Calculated properties

Calculations on a surface Cu atom (bonded to 9 Cu, and to O of the adsorbate; 0.1 Å above the adsorbate-free surface's top heavy atom; one of 3 alike) beside the adsorbed product of the step H2O → OH* + H* (H2O dissociates at a bond to H) on pristine copper (111) substrate (surface coverage 1.14 nm⁻²) with RPBE ΔSCF on r2SCAN+rVV10 geometries (remark: the product may have lower forms) yield a Cu 2p3/2 BE (vs. EF, one-point calibration to experiment) of 932.39 eV and a Cu 2p3/2 CLS relative to the substrate component of -0.42 eV.